{"compound": "HfS2", "system": "2D sheet", "method": "LDA", "a-axis lattice constant [Å]": 3.576, "mean NN distance [Å]": 2.516, "geometric thickness (center to center of the outermost atoms) [Å]": 2.877, "average distance from S to its 3 nearest neighbors [Å]": 2.516}
{"compound": "L12 Pd3Fe", "space_group": "Pm-3m", "method": "PBE", "a-axis lattice constant [Å]": 3.887, "experimental value": "a = 3.84 Å (L1_2 (AuCu3 type))"}